First-principles data

- MgCuAs(001) in P4/nmm, No. 129, 6.3 Å thick: PBE (remark: doubtful) electron work function 3.4 eV
- In3GaSe4 in Pm, sheet, 1 layer: optB88-vdW E_form -0.5 eV atom⁻¹
- RhCo in R-3m, (11-20) surface, 7.8 Å film: PBEsol density of states within about 0.2 eV of the Fermi energy 1.511 states/eV per atom, spin polarization ratio near the Fermi energy -21.40 %, maximum site-projected spin moment 1.922 μ_B
- Cu3AgO2 in R-3m, No. 166: PBEsol aggregate shear-wave velocity VS 1.266 km s⁻¹, ΘD (elastic) 178.9 K
- Mn5O8 in C2/m, No. 12, point defect W_Mn (site 1 of 3), on 1 of 10 sublattice sites: PBE+U net magnetic moment of the simulation cell (spin only) 9 μ_B, maximum site-projected spin moment 4.562 μ_B
- CuPt-ordered GaP0.5As0.5 in R3m, No. 160, point defect Cu_i⁰, 28-site supercell, all Δμ = 0 relative to the elemental phases: SevenNet-l3i5 (machine-learned potential) formation energy 1.0 eV
- InBi in P63/mmc, No. 194: PBEsol a 4.244 Å, lattice parameter c 7.702 Å, density 8.951 g/cm3, average nearest-neighbor distance ⟨dNN⟩ 3.116 Å, shortest interatomic distance 3.116 Å
- diamond cubic Si in Fd-3m, No. 227, point defect C_Si, on 1 of 54 sublattice sites: PBE computed largest Eg near the Fermi energy 0.319 eV, computed E_LUMO − E_HOMO 0.319 eV; vs expt.: undoped Si (diamond, Fd-3m): band gap 1.17 eV
- antifluorite Mg2Sn, point defect Sn_Mg⁰, Sn-rich case, periodic cell with 24 atoms: PET-OMat-S (machine-learned potential) formation energy 0.7 eV
- Ba2NaOsO6 in Fm-3m: HSE06 (remark: doubtful) maximum site-projected spin moment 0.490 μ_B
- filled skutterudite LaFe4P12, point defect As_P, on 1 of 24 sublattice sites: PBE a 7.850 Å, average nearest-neighbor distance at the 4-coordinate dopant site 2.370 Å, ΔV_atom/V_atom 0.879 %
- GeSnO4 in Cmmm, (100) surface, 9.8 Å film: rigid-ion Morse (force field) γ_surf 2.2 J m-2